Simulation summary

Q: What does r2SCAN+D3(BJ) give for LuTaS₂Se₂ (Pm, No. 6)?
A: The heat of formation is -1.46 eV per atom.

Task: estimate the SevenNet-l3i5 (machine-learned potential) result for BaSc₂ZrO₆ (R32, No. 155) (remark: without LO-TO splitting).
Answer: top zone-centre optical mode 698 cm⁻¹

Task: estimate the PBE result for GeTiN₂ (R3̄m, No. 166).
Answer: ρ 5.555 g/cm³, average distance from each atom to its closest neighbor 2.175 Å, lattice constant a 3.055 Å, c-axis length 16.48 Å and mean bond length between the Ge site and its 6 nearest neighbours 2.375 Å

Task: estimate the HSE03 result for HfZrTi₂O₈ (Amm2, No. 38).
Answer: theoretical Eg 3.65 eV